KMnPuCl6 (space group P-31c) by HSE06 -> calculated direct band gap 3.65 eV
Cs2AgBi (space group Cmcm) by HSE06 -> calculated direct band gap 1.46 eV, bandgap calculated with spin–orbit coupling (SOC) 1.16 eV, calculated min. direct gap (incl. SOC) 1.39 eV
Tl2UCl5F (space group Cm) by r2SCAN+rVV10 -> calculated direct band gap 1.29 eV, bandgap calculated with spin–orbit coupling (SOC) 0.96 eV
C8H12CdCl2N6O6 (space group P-1) by r2SCAN+rVV10 -> calculated direct band gap 3.19 eV
CsErMnBr6 (space group P312) by HSE06 (remark: 4f levels left out) -> calculated direct band gap 4.93 eV
Ba2Ca2Sb2Se (space group I4/mmm) by HSE06 -> calculated direct band gap 1.09 eV, bandgap calculated with spin–orbit coupling (SOC) 0.88 eV, calculated min. direct gap (incl. SOC) 0.88 eV
C11H11CdNO5 (space group P-1) by HSE06 -> calculated direct band gap 4.48 eV, bandgap calculated with spin–orbit coupling (SOC) 4.44 eV
CdAsP (space group I212121) by HSE06 -> calculated direct band gap 1.75 eV, bandgap calculated with spin–orbit coupling (SOC) 1.15 eV
NaCl3 (space group Pnma) by HSE06 -> calculated direct band gap 3.96 eV, bandgap calculated with spin–orbit coupling (SOC) 3.95 eV
NbN2F5 (space group Imm2) by HSE06 -> calculated direct band gap 7.22 eV, bandgap calculated with spin–orbit coupling (SOC) 7.18 eV
Li6OsO6 (space group R-3) by HSE06 -> calculated direct band gap 1.47 eV
Ba2MgGa2P4 (space group C2/m) by r²SCAN -> calculated direct band gap 0.81 eV